compound; symmetry; system; method; remark; result
Ni4 Pd1; C2/m; -; BEEF-vdW; -; calculated band gap 0.00 eV
Ag5 Ta1 Zn4; P4/mmm; -; r2SCAN-L; -; density of states within about 0.2 eV of the Fermi energy 0.393 states/eV per atom
Cu2 La2 Mg1; Immm; lattice fixed to that of La2Cu2Zn; r2SCAN; -; density of states within about 0.2 eV of the Fermi energy 0.790 states/eV per atom
Cu6 Ni1 Pt1; P4/mmm; -; PET-OMat-S (machine-learned potential); without LO-TO splitting; highest-frequency Γ mode without LO–TO splitting 242 1/cm